PBEsol, with HSE06's band energies run on N2SnSr [R-3m], carriers: electrons finished: acoustic phonons' share of the electrons' resistance, to the nearest 5% = 0.00 %, electrons' density-of-states mass on HSE06's bands = 0.18 mₑ
r²SCAN+rVV10 run on Bi4Pb7Se13 [C2/m] finished: lattice thermal conductivity in its best direction at 300 K by the Boltzmann equation in r2SCAN = 0.94 W/(m K)
r²SCAN run on BiFe2GdO6 (100) surface [P2_1/m] finished: surface energy = 1.0 J/m2
r²SCAN+DMFT at 600 K with a fixed double counting, paramagnetic, with an assumed rate for phonons run on Mn3Sb [I4/mmm] finished: resistivity at 600 K by DMFT = 222 μΩ cm, paramagnet's Seebeck coefficient at 600 K by DMFT = -1 μV/K
r²SCAN run on ordered CuSe0.5S0.5 [P4/nmm] finished: contrast of the reflectance between polarisations at 555 nm = 3 points
HSE06 run on scheelite strontium tungstate finished: calculated band gap = 6.1 eV
r²SCAN run on GaHLi3 (100) surface [Pm-3m] finished: surface energy = 0.6 J/m2
r²SCAN+rVV10 run on AuO3Ta [P2/m] finished: formation energy = -2.1 eV/atom
r²SCAN run on Dy2O12Pb3SrTa2 [P2_1] finished: volume = 14 Å³/atom
r²SCAN+rVV10 run on Ga2Pt3Sb [Cmcm] finished: formation energy = -0.6 eV/atom
r²SCAN+rVV10 run on Hg2Sn17 [Fd-3m] finished: shear modulus = 23 GPa, Young's modulus = 58 GPa
r²SCAN run on AuCl6CsGe2 (110) surface [Pa-3] finished: surface energy = 0.1 J/m2
r²SCAN run on BRe2V [Cmcm] finished: shear modulus = 184 GPa, Young's modulus = 467 GPa
r²SCAN+U run on Na2NiO4Pb [I2_12_12_1] finished: density = 6.64 g/cm³, energy above competing phases = 23 meV/atom
r²SCAN+U run on FeO3Te [Pnma] finished: bulk modulus = 77 GPa
G0W0 with the Bethe-Salpeter equation (from r²SCAN) run on NaBaTiTaO6 [R3m] finished: calculated optical gap by G0W0 and the Bethe-Salpeter equation = 3.44 eV, energy of the lowest direct exciton by G0W0 and the Bethe-Salpeter equation = 3.44 eV, calculated binding energy of the exciton that the optical gap counts = 0.44 eV